Simulation summary

rhombohedral Al₄BP₅ in R3m by DFT-PBEsol (remark: without LO-TO splitting) → top optical phonon 704 cm⁻¹
tetragonal CaCu₂S₄Si in I-42m by DFT (LDA) (remark: without LO-TO splitting) → top optical phonon 525 cm⁻¹
Hg5Se4Te in R3m, -1.2% uniaxial strain along [0001] by DFT (r2SCAN) (remark: without LO-TO splitting) → top optical phonon 174 cm⁻¹
Rb2AgF5 in P4/mmm by DFT-PBEsol (remark: without LO-TO splitting) → top optical phonon 499 cm⁻¹
LaCuSe2 in Pmma, on the lattice of LaCuS2 by DFT (r2SCAN) (remark: without LO-TO splitting) → top optical phonon 306 cm⁻¹
Be2SSe in P-4m2, +1% biaxial strain in the (100) plane by DFT-PBEsol (remark: without LO-TO splitting) → top optical phonon 625 cm⁻¹
tetragonal SiTiV in P4/nmm, uniaxial strain ∥ [100]: -2% by DFT-PBEsol (remark: without LO-TO splitting) → top optical phonon 414 cm⁻¹
tetragonal Al₅CuW₄ in P4/mmm by DFT-PBEsol (remark: without LO-TO splitting) → top optical phonon 356 cm⁻¹
monoclinic Hg₃MgSSe₂Te in Cm, (100)-plane biaxial strain: +2.4%, cell clamped out of plane by DFT (r2SCAN) (remark: without LO-TO splitting) → top optical phonon 296 cm⁻¹
Ti3Mo in Immm by PET-OMAD-S (machine-learned potential) (remark: without LO-TO splitting) → top optical phonon 240 cm⁻¹
orthorhombic Pt₅V in Cmmm, keeping the TiPt₅ lattice by SevenNet-0 (machine-learned potential) (remark: without LO-TO splitting) → top optical phonon 157 cm⁻¹
orthorhombic Ir₂PtZn₄ in Cmmm by SevenNet-l3i5 (machine-learned potential) (remark: without LO-TO splitting) → top optical phonon 242 cm⁻¹